DFT results

With ωB97M-V/C-PCM//B3LYP-D4, we obtain for the silicon nitride wet-etch step in which two HF molecules cleave the Si-N bond of the model cluster Si(NH2)2(OH)-NHSiH3 in water (3 further explicit waters, etchant at 1 mol/L, its parts already together, associative path) (remark: this method missed its lab check; the change with temperature is unreliable; probably overstates the barrier, as another protonated group would leave first; ωB97M-V's Si-N barriers are far below those from measured etch rates) a log10 of the Eyring rate constant per bond (s⁻¹) at 80 °C and 1 M preassociated etchant of 5.8.